First-principles data

| compound | system | method | remark | H binding energy (positive if bound) relative to interstitial H 5.4 Å into amorphous SiO2, Fermi level at mid-gap of Si0.75Ge0.25 [eV] | E_b,H (positive if bound) w.r.t. interstitial H 5.4 Å into amorphous SiO2 at E_F = E_C(Si0.75Ge0.25) [eV] |
|---|---|---|---|---|---|
| V_O+H near the SiO2/Si0.75Ge0.25(001) interface, with the Si0.75Ge0.25 strained to Si | 1.8 Å into the amorphous SiO2 from interface 1 | hybrid DFT (HSE06) | one site in one model; its depth differs with its charge; not checked against measurements | 1.24 | 1.07 |